Simulation summary

gaseous PdF4, name: palladium tetrafluoride by binary-encounter-Bethe (BEB) theory on Hartree-Fock orbitals with an ωB97M-V threshold (remark: not checked against measurements; its ionization threshold is unsure) -> total EI cross section (15 eV) 0.0227 Å²
gaseous RuF3Cl, name: chlorotrifluororuthenium by binary-encounter-Bethe (BEB) theory on G0W0 levels//ωB97X-D3(BJ) (remark: not checked against measurements; a ground state's spin is unsure) -> total EI cross section (15 eV) 0.536 Å², total EI cross section (20 eV) 2.62 Å², total EI cross section (30 eV) 6.13 Å², total EI cross section (50 eV) 9.58 Å², total EI cross section (70 eV) 10.8 Å², total EI cross section (100 eV) 11.2 Å²